First-principles data

Crystal, Symmetry, System, Method, Remark, Result
c-boron nitride, -, "C replacing N (C_N), charge -1, no free-carrier scattering, 1e20 defects/cm³", PBEsol (partly with r2SCAN force constants) + T-matrix and Boltzmann transport, the same calculation in r2SCAN missed its lab check on dopants that give free carriers; the defect's scattering is probably a little low, "lattice thermal conductivity (T = 300 K, boundary mean free path Λb = 20 nm) 68.8 W/m-K; lattice thermal conductivity (T = 300 K, boundary mean free path Λb = 100 nm) 221 W/m-K; lattice thermal conductivity (T = 300 K, boundary mean free path Λb = 1000 nm) 553 W/m-K"
4H-silicon carbide, "P6_3mc, hexagonal", "Nb replacing C (Nb_C), 4H polytype, quasi-cubic (k) C site, charge +1, Nb relaxed off the site, no free-carrier scattering, averaged over directions", HSE06 (partly with r2SCAN force constants) + T-matrix and Boltzmann transport, "the same calculation in r2SCAN missed its lab check on dopants that give free carriers; the defect's scattering is probably a little low; rough, as it's largely extrapolated to long waves; from a small supercell, whose images affect the defect strongly", phononic thermal conductivity at room temperature with 1 × 10²¹ defects per cubic centimetre 51.8 W/m-K
ZnInGaO4, R3m, "Sn on Zn's site, ordered model, charge +2, no free-carrier scattering, 1e20 defects/cm³, averaged over directions", HSE06 (partly with r2SCAN force constants) + T-matrix and Boltzmann transport, "the same calculation in r2SCAN missed its lab check on dopants that give free carriers; the real, disordered material conducts heat much less well", phonon thermal conductivity at room temperature with the defect's mass mismatch but unchanged force constants 22.9 W/m-K
α-aluminum oxide, "R-3c, rhombohedral", "Ge replacing Al (Ge_Al), charge -1, no free-carrier scattering, averaged over directions", r2SCAN + T-matrix and Boltzmann transport, this method missed its lab check on dopants that give free carriers; the defect's scattering is probably a little low, "phonon thermal conductivity at room temperature and a defect density of 1 × 10¹⁷ cm⁻³ 39.5 W/m-K; κph (T = 300 K, n_def = 1 × 10¹⁸ cm⁻³) 39.3 W/m-K; 300 K lattice thermal conductivity at a defect density of 1E19 cm-3 37.4 W/m-K; lattice thermal conductivity at room temperature for a defect concentration of 1 × 10²⁰ cm⁻³ 28.5 W/m-K; phononic thermal conductivity at room temperature with 1 × 10²¹ defects per cubic centimetre 14.3 W/m-K"
zinc(II) oxide, -, "vanadium replacing Zn, charge +3, no free-carrier scattering, averaged over directions", r2SCAN + T-matrix and Boltzmann transport, this method missed its lab check on dopants that give free carriers; the defect's scattering is probably a little low, "phonon thermal conductivity at room temperature and a defect density of 1 × 10¹⁷ cm⁻³ 48.0 W/m-K; κph (T = 300 K, n_def = 1 × 10¹⁸ cm⁻³) 47.4 W/m-K; 300 K lattice thermal conductivity at a defect density of 1E19 cm-3 42.4 W/m-K; lattice thermal conductivity at room temperature for a defect concentration of 1 × 10²⁰ cm⁻³ 26.1 W/m-K; phononic thermal conductivity at room temperature with 1 × 10²¹ defects per cubic centimetre 10.3 W/m-K"
cubic diamond (carbon), -, "substitutional Ba (Ba_C), neutral", PBEsol (partly with r2SCAN force constants) + T-matrix and Boltzmann transport, "the same calculation in r2SCAN missed its lab check; from a small supercell, whose images affect the defect strongly", "phonon thermal conductivity at room temperature and a defect density of 1 × 10¹⁷ cm⁻³ 2280 W/m-K; κph (T = 300 K, n_def = 1 × 10¹⁸ cm⁻³) 2060 W/m-K; 300 K lattice thermal conductivity at a defect density of 1E19 cm-3 1270 W/m-K; lattice thermal conductivity at room temperature for a defect concentration of 1 × 10²⁰ cm⁻³ 371 W/m-K"
aluminum nitride, -, "Ru replacing Al (Ru_Al), charge +1, no free-carrier scattering, 1e20 defects/cm³, averaged over directions", HSE06 (partly with r2SCAN force constants) + T-matrix and Boltzmann transport, "the same calculation in r2SCAN missed its lab check on dopants that give free carriers; the defect's scattering is probably a little low; from a small supercell, whose images affect the defect strongly", "lattice thermal conductivity (T = 300 K, boundary mean free path Λb = 20 nm) 28.9 W/m-K; lattice thermal conductivity (T = 300 K, boundary mean free path Λb = 100 nm) 58.5 W/m-K; lattice thermal conductivity (T = 300 K, boundary mean free path Λb = 1000 nm) 88.2 W/m-K"
wurtzite GaN, P63mc, "As on Ga's site, charge +2, no free-carrier scattering, 1e20 defects/cm³, averaged over directions", r2SCAN + T-matrix and Boltzmann transport, this method missed its lab check on dopants that give free carriers; the defect's scattering is probably a little low, "lattice thermal conductivity (T = 300 K, boundary mean free path Λb = 20 nm) 18.3 W/m-K; lattice thermal conductivity (T = 300 K, boundary mean free path Λb = 100 nm) 46.1 W/m-K; lattice thermal conductivity (T = 300 K, boundary mean free path Λb = 1000 nm) 101 W/m-K"
MgO, Fm-3m, "Pt on Mg's site, charge +2, no free-carrier scattering, 1e20 defects/cm³", HSE06 (partly with r2SCAN force constants) + T-matrix and Boltzmann transport, the same calculation in r2SCAN missed its lab check on dopants that give free carriers; the defect's scattering is probably a little low, "lattice thermal conductivity (T = 300 K, boundary mean free path Λb = 20 nm) 15.9 W/m-K; lattice thermal conductivity (T = 300 K, boundary mean free path Λb = 100 nm) 23.3 W/m-K; lattice thermal conductivity (T = 300 K, boundary mean free path Λb = 1000 nm) 29.5 W/m-K"
beta-Ga2O3, C2/m, "Sb on Ga's site, octahedral Ga site, neutral, 1e20 defects/cm³, averaged over directions", r2SCAN + T-matrix and Boltzmann transport, this method missed its lab check, "lattice thermal conductivity (T = 300 K, boundary mean free path Λb = 20 nm) 5.18 W/m-K; lattice thermal conductivity (T = 300 K, boundary mean free path Λb = 100 nm) 7.75 W/m-K; lattice thermal conductivity (T = 300 K, boundary mean free path Λb = 1000 nm) 11.0 W/m-K"
rutile SnO2, P42/mnm, "C on O's site, charge +4, C relaxed off the site, like an interstitial beside a vacancy, no free-carrier scattering, 1e20 defects/cm³, averaged over directions", HSE06 (partly with r2SCAN force constants) + T-matrix and Boltzmann transport, "the same calculation in r2SCAN missed its lab check on dopants that give free carriers; rough, as a distortion around the defect is nearly unstable", phonon thermal conductivity at room temperature with the defect's mass mismatch but unchanged force constants 47.6 W/m-K
silicon, -, "substitutional Ta (Ta_Si), charge +1, Ta relaxed off the site, no free-carrier scattering", r2SCAN + T-matrix and Boltzmann transport, this method missed its lab check on dopants that give free carriers, "phonon thermal conductivity at room temperature and a defect density of 1 × 10¹⁷ cm⁻³ 163 W/m-K; κph (T = 300 K, n_def = 1 × 10¹⁸ cm⁻³) 150 W/m-K; 300 K lattice thermal conductivity at a defect density of 1E19 cm-3 109 W/m-K; lattice thermal conductivity at room temperature for a defect concentration of 1 × 10²⁰ cm⁻³ 46.2 W/m-K"